Simulation summary

Task: estimate the SevenNet-l3i5 (machine-learned potential) result for Y3Ru2Au in P4/mmm.
Answer: average volume per atom 21.3 Å3/atom